{"formula": "SiO2 on Si(110)", "case": "O atom (bonded to 2 Si at 1.60 to 1.68 Å with an angle of 124°; 3.2 Å from the defect's centre; 4.3 Å into the amorphous SiO2 from the interface) at a Si dangling bond (backed by two O and one Si) with added O (charge -1; 1.8 Å into the amorphous SiO2 from the interface) in a stack", "xc": "PBEsol ΔSCF on HSE06 geometries", "remark": "atoms' shifts narrowly missed their lab check; one small model of the interface", "core-level O 1s binding-energy shift (relative to the mean line inside the amorphous SiO2 without the defect) [eV]": -1.40, "initial-state part of the O 1s shift (relative to the mean line inside the amorphous SiO2 without the defect) [eV]": -1.18, "final-state (screening) part of the O 1s shift (relative to the mean line inside the amorphous SiO2 without the defect) [eV]": -0.22}
{"formula": "amorphous Ga-Zn oxide (Ga:Zn = 2:1)", "case": "O atom (of a hydroxyl; neighbours Ga at 1.88 Å (which has 4 O), Ga at 1.88 Å (4 O); H at 1.015 Å; 1.01 Å from the defect) at interstitial H (charge +1; as a hydroxyl; nearest metals Ga at 2.4 Å, Ga at 2.6 Å, Zn at 2.6 Å, Ga at 2.6 Å and Zn at 3.2 Å)", "xc": "DFT (r2SCAN)", "remark": "such values missed their lab check; a learned potential made the glass", "quadrupole coupling C_Q of ¹⁷O [MHz]": 6.70, "field-gradient asymmetry η": 0.36}